First-principles data

We ran optPBE-vdW on the (110) surface of TiNb2As (I-4) (14.4 Å film) and found that its vacuum work function is 3.74 eV.